DFT results

Calculations on gold monobromide (space group P42/ncm, #138) (under biaxial strain of -2.4% in the (001) plane) with PBE+D3(BJ) (remark: without LO-TO splitting) yield an ω_max(Γ) of 239 cm-1.